Calculated properties

formula, space group, system, functional, remark, hole mass (harmonic mean over directions) [m_e]
InNbO4, P2/c, +1% biaxial strain in the (001) plane, AM05, doubtful, 1.964